Q: What does PBE give for ZrTa$_{3}$Si$_{4}$C$_{8}$ (space group I-4m2)?
A: The D(E) averaged from about 0.4 eV below to about 0.4 eV above E$_{F}$ is 0.418 states/eV per atom.